Mn4CrSe8 [R-3m, rhombohedral], neutral Se vacancy (VSe) (3-fold site), 26-site supercell | DFT-r2SCAN | mean density of states in a window of roughly ±0.4 eV centred on EF: 0.300 states/eV per atom | spin polarization near the Fermi level: 72.40 % | total spin moment per cell: 37.97 Bohr magnetons | largest single-site spin moment (m_max): 4.188 Bohr magnetons
Ba2LaIrO6 [R-3, rhombohedral], N-on-O substitution (NO), substituted fraction x = 1/18 | DFT-HSE06 | mean density of states in a window of roughly ±0.4 eV centred on EF: 0.010 states/eV per atom | total spin moment per cell: 3 Bohr magnetons | largest single-site spin moment (m_max): 1.045 Bohr magnetons